Simulation summary

Formula  Case  Method  Remark  Result
amorphous In-Ga-Zn oxide (In:Ga:Zn = 10:1:1)  O atom (bonded to 3 In; 2.53 Å from the defect) at interstitial H (charge -1; as H on metal; nearest metals In at 1.7 Å, In at 2.0 Å, In at 3.1 Å, In at 3.5 Å and Ga at 3.7 Å)  LAK on r2SCAN geometries  such values missed their lab check; a learned potential made the glass; usually not the lowest form at this charge  ¹⁷O C_Q 3.34 MHz
non-crystalline In-Ga oxide of metal composition In:Ga = 2:1  O atom (bonded to 3 In and 1 Ga; 3.72 Å from the defect) at an O vacancy holding one H (charge +1; as H on metal; the missing O was bonded to 4 In; nearest metals In at 2.2 Å, In at 2.2 Å, In at 2.4 Å, In at 2.6 Å and In at 3.6 Å)  LAK on r2SCAN geometries  such values missed their lab check; a learned potential made the glass  ¹⁷O C_Q -1.34 MHz
non-crystalline Y2O3  one He atom, at one cell's bottleneck, in a ring of 3 Y and 3 O atoms, centred 1.77 Å from the nearest atom of the undisturbed glass, closest contact He to O 2.06 Å  transition-state theory on r2SCAN+rVV10  not checked against measurements; a learned potential made the glass; bonds of the glass change; counted from a lower form of the glass; uncertain by an order of magnitude or more; a real film may be far more permeable  cell-specific log10 permeability (mol/(m s Pa), dilute gas, T = 25 °C) -41.9; cell-specific log10 permeability (mol/(m s Pa), dilute gas, T = 200 °C) -31.4; cell-specific log10 permeability (mol/(m s Pa), dilute gas, T = 400 °C) -26.1
H2O adsorbed on Ru(0001) with a precoverage of 2.0 CH2CHCHCH2 nm⁻²  supercell area of 1.02 nm²  rev-vdW-DF2  -  shortest O–Ru bond length between adsorbate and surface 2.36 angstrom; intra-adsorbate O–H bond length 0.98 angstrom